formula, space group, system, method, volume [Å³/atom]
Sn3SiGe4, Cm, at 1.5 GPa, DFT-PBEsol, 26.1
Zr2MgC, R-3m, -, DFT-r2SCAN, 18.9